Computed values

At the PBEsol+SOC level, Nd2MnO4 in I4/mmm (remark: doubtful: the average over energy may be far from the value at the Fermi level itself, and can even change the other way) shows a DOS near EF (about ±0.2 eV) of 1.543 states/eV per atom.
At the PET-OMat-S (machine-learned potential) level, Fe5PtCoNi3 in P4mm shows a formation energy of -0.05 eV per atom.